Computed values

| crystal | space group | system | method | remark | result |
|---|---|---|---|---|---|
| Zr2Nb2CoIrSi4 | C222 | - | DFT (PBEsol) | - | frequency of the lowest Γ-point optical mode (negative values denote imaginary frequencies) 34.69 cm^-1 |
| ordered Sn0.125Ge0.125Si0.75 | Pmm2, orthorhombic | at a pressure of 1 GPa | HSE06 hybrid DFT | - | frequency of the lowest Γ-point optical mode (negative values denote imaginary frequencies) 77.21 cm^-1 |
| NbNi2In | Fm-3m, cubic | - | r2SCAN meta-GGA | - | frequency of the lowest Γ-point optical mode (negative values denote imaginary frequencies) 127.1 cm^-1 |
| CdPbSeTe | P3m1, trigonal | - | PET-OMat-S+D3(BJ) (machine-learned potential) | - | frequency of the lowest Γ-point optical mode (negative values denote imaginary frequencies) 14.86 cm^-1 |
| Ta2VC | P6_3/mmc, hexagonal | - | DFT (PBEsol) | - | frequency of the lowest Γ-point optical mode (negative values denote imaginary frequencies) -75.62 cm^-1 |
| K2NaAuF6 | Fm-3m, cubic | - | HSE06 hybrid DFT | doubtful: a missing or small moment may come from starting with too little spin, or none | frequency of the lowest Γ-point optical mode (negative values denote imaginary frequencies) -2293 cm^-1 |
| Na2ScCl5 | P4/mmm, tetragonal | - | DFT (PBEsol) | - | frequency of the lowest Γ-point optical mode (negative values denote imaginary frequencies) -101.9 cm^-1; mean clamped-ion dielectric constant 2.761; static refractive index n(0) averaged over directions 1.662; extraordinary minus ordinary refractive index 0.032 |
| Zr2TaSiC4 | P3m1, trigonal | -1.5% isotropic strain within the (11-20) plane | MACE-MPA-0 (machine-learned potential) | - | frequency of the lowest Γ-point optical mode (negative values denote imaginary frequencies) 58.17 cm^-1 |
| Ag2CdSnSe4 | I-42m | - | r2SCAN meta-GGA | - | frequency of the lowest Γ-point optical mode (negative values denote imaginary frequencies) 27.38 cm^-1 |
| V2W | I4/mmm, tetragonal | - | rev-vdW-DF2 | - | frequency of the lowest Γ-point optical mode (negative values denote imaginary frequencies) 204.9 cm^-1 |
| CoAuAg2 | R3m | on the lattice of PtAuAg2 | DFT (PBEsol) | - | frequency of the lowest Γ-point optical mode (negative values denote imaginary frequencies) 40.37 cm^-1 |
| InGaAlAs3 | P6_3mc, hexagonal | - | PET-OMat-S (machine-learned potential) | - | frequency of the lowest Γ-point optical mode (negative values denote imaginary frequencies) 30.75 cm^-1 |
| Mg2YPd2 | I4/mmm, tetragonal | - | r2SCAN meta-GGA | - | frequency of the lowest Γ-point optical mode (negative values denote imaginary frequencies) 90.49 cm^-1 |
| ZrV2CuN | P4/mmm, tetragonal | constrained to the ZrTi2CuN lattice | r2SCAN meta-GGA | - | frequency of the lowest Γ-point optical mode (negative values denote imaginary frequencies) 85.66 cm^-1 |
| CaVZnF6 | P312, trigonal | - | CAM-B3LYP | - | frequency of the lowest Γ-point optical mode (negative values denote imaginary frequencies) 125.5 cm^-1 |
| MoAuAl | I4mm, tetragonal | - | DFT (PBEsol) | - | frequency of the lowest Γ-point optical mode (negative values denote imaginary frequencies) 94.21 cm^-1 |
| MoRu2Si | P4/mmm, tetragonal | - | DFT-LDA | - | frequency of the lowest Γ-point optical mode (negative values denote imaginary frequencies) 143.8 cm^-1 |
| VMoSSe3 | P3m1 | on the lattice of NbMoSSe3 | r2SCAN+D3(BJ) | - | frequency of the lowest Γ-point optical mode (negative values denote imaginary frequencies) 23.71 cm^-1 |
| SnGe | P3m1 | - | GFN1-xTB (tight binding) | - | frequency of the lowest Γ-point optical mode (negative values denote imaginary frequencies) 28.44 cm^-1 |
| Zr4PtCu | I422, tetragonal | - | r2SCAN meta-GGA | - | frequency of the lowest Γ-point optical mode (negative values denote imaginary frequencies) 103.8 cm^-1 |
| NiZnGa | Amm2 | - | PET-OMat-S (machine-learned potential) | - | frequency of the lowest Γ-point optical mode (negative values denote imaginary frequencies) 56.67 cm^-1 |
| Al3SbSe2 | Immm, orthorhombic | at a pressure of 0.5 GPa | r2SCAN meta-GGA | - | frequency of the lowest Γ-point optical mode (negative values denote imaginary frequencies) -62.49 cm^-1 |
| Pd2Cu3In3 | P-62m, hexagonal | - | PET-OMat-S (machine-learned potential) | doubtful: it relaxed to a cell whose proportions differ from the given one's by over 8% | frequency of the lowest Γ-point optical mode (negative values denote imaginary frequencies) 53.82 cm^-1 |
| Ca3Ga2O6 | I4/mmm, tetragonal | at a pressure of 3 GPa | r2SCAN meta-GGA | - | frequency of the lowest Γ-point optical mode (negative values denote imaginary frequencies) 95.59 cm^-1; mean clamped-ion dielectric constant 3.710; static refractive index n(0) averaged over directions 1.926; extraordinary minus ordinary refractive index -0.041 |